* YSc$_{2}$Si$_{4}$ (Immm): hybrid DFT (HSE06) DOS within ~0.2 eV of E$_{F}$ 0.285 states/eV per atom, VRH shear modulus G 67.62 GPa, Hill Young's modulus E$_{H}$ 167.2 GPa, ν$_{H}$ 0.236, polycrystalline longitudinal elastic wave velocity v$_{l}$ 7.200 km s⁻¹, aggregate shear-wave velocity V$_{S}$ 4.231 km s⁻¹
* Cu$_{2}$Ga$_{2}$SeTe$_{3}$ (Cm): DFT (PBEsol) (remark: doubtful: it relaxed to a cell whose proportions differ from the given one's by over 8%) energy per atom referenced to the C2 atomic arrangement 25.15 meV/atom
* Mg$_{2}$AgGaSeO$_{3}$ (Cm): DFT (PBEsol) VRH shear modulus G 24.54 GPa, Hill Young's modulus E$_{H}$ 67.31 GPa, ν$_{H}$ 0.371, polycrystalline longitudinal elastic wave velocity v$_{l}$ 4.909 km s⁻¹, aggregate shear-wave velocity V$_{S}$ 2.220 km s⁻¹
* Mn$_{4}$HgO$_{5}$ (I4/m), AFM stacking of FM (001) layers: DFT (r2SCAN) DOS within ~0.4 eV of E$_{F}$ 0.254 states/eV per atom, maximum local spin moment 4.418 μ_B, total energy relative to the ferromagnetically initialized calculation -34.77 meV per Mn atom